Computed values

crystal, space group, functional, result
AlBNP, P-6m2, PBE+D3(BJ), a-axis length 3.161 angstrom; cell length c 6.477 angstrom; density 2.453 g/cm³; average nearest-neighbor distance ⟨dNN⟩ 1.825 angstrom; minimum distance from N to its nearest neighbors 1.825 angstrom; longest N bond length in the first coordination shell 1.825 angstrom
Mg-Y-Ni-Al compound Mg3Y16Ni4Al, R3m, PBE, a-axis length 9.631 angstrom; cell length c 23.46 angstrom